Calculated properties

AgCrZrS4 (space group Imma) (at 300 K) was studied in r2SCAN, where its frequency at which the normalised accumulated lattice thermal conductivity for 100 nm crystallites reaches 50% equals 51 1/cm and its frequency at which the normalised accumulated lattice thermal conductivity for 100 nm crystallites reaches 90% equals 189 1/cm.
Within r2SCAN, Ba2TiSi2O8 (space group P4bm) (remark: signs depend on the cell's orientation) is found to have a second harmonic generation (SHG) coefficient d31 of -3.15 pm/V and a second harmonic generation (SHG) coefficient d33 of 1.20 pm/V.
FePO4·2H2O (space group P21/c) was studied in r2SCAN+U and HSE06, where its ε_s equals 7.4.
Within r2SCAN, CsLiCrO4 (space group P21/c) is found to have a vibrational Helmholtz free energy at 50 K of 68 meV atom⁻¹, a vibrational Helmholtz free energy at 100 K of 64 meV atom⁻¹, a vibrational Helmholtz free energy at 200 K of 49 meV atom⁻¹, a vibrational Helmholtz free energy at 298 K of 26 meV atom⁻¹, a vibrational Helmholtz free energy at 600 K of -80 meV atom⁻¹ and a vibrational Helmholtz free energy at 1000 K of -274 meV atom⁻¹.
MgSb2F12 (space group C2) was studied in r2SCAN and r2SCAN+rVV10 (remark: signs depend on the cell's orientation), where its r12 equals 0.14 pm/V, its r22 equals -0.12 pm/V, its r41 equals 0.07 pm/V, its r61 equals 0.06 pm/V, its r52 equals -0.05 pm/V and its r43 equals -0.03 pm/V.
Within r2SCAN + SOC, hole carriers in LiInP2O7 (space group P21) (remark: The holes are so heavy that they may hop rather than move in bands, which the calculation assumes) is found to have an absolute Seebeck coefficient S(T = 300 K) at doping level N = 1e+18 cm⁻³ of 769 μV/K, an absolute Seebeck coefficient S(T = 300 K) at doping level N = 1e+19 cm⁻³ of 571 μV/K, an absolute Seebeck coefficient S(T = 300 K) at doping level N = 1e+20 cm⁻³ of 372 μV/K and an absolute Seebeck coefficient S(T = 300 K) at doping level N = 1e+21 cm⁻³ of 174 μV/K.
PbMnO(BO3) (space group Pnma) (T/K = 300) was studied in r2SCAN+U, where its frequency at which the normalised accumulated lattice thermal conductivity for 100 nm crystallites reaches 50% equals 51 1/cm and its frequency at which the normalised accumulated lattice thermal conductivity for 100 nm crystallites reaches 90% equals 268 1/cm.
Within r2SCAN+rVV10, HgSbP (space group P3m1) is found to have an rms atomic displacement of mercury per Cartesian direction at 0 K of 0.042 Å, an rms atomic displacement of antimony per Cartesian direction at 0 K of 0.041 Å and an rms atomic displacement of phosphorus per Cartesian direction at 0 K of 0.056 Å.
Within r2SCAN, TiCrP (space group P-62m) is found to have a Cr–P nearest-neighbor distance of 2.29 Å and a Ti–P nearest-neighbor distance of 2.52 Å.
Ta2Pt3S8 (space group Pbam) (T/K = 300) was studied in r2SCAN, where its lattice thermal conductivity equals 16 W m⁻¹ K⁻¹, its κ_lat without phonon-isotope scattering equals 16 W m⁻¹ K⁻¹, its κ_L at 100 nm grain size equals 7.8 W m⁻¹ K⁻¹, its lattice thermal diffusivity α_L equals 8.8 mm²/s, its C_V equals 1.77 MJ/(m³ K) and its anharmonic linewidth/frequency (heat-capacity-weighted, %) equals 0.54.
Within r2SCAN, Cu2InAlSe2S2 (space group C2) (remark: without LO-TO splitting) is found to have a highest Γ-point phonon frequency of 410 1/cm.
MoCr2Si6 (space group C222) (T/K = 300) was studied in r2SCAN, where its median mean free path Λ of thermal energy carriers equals 45 nm, its κ-weighted median phonon speed equals 4.9 km/s and its median lifetime of heat-carrying phonons equals 8.4 ps.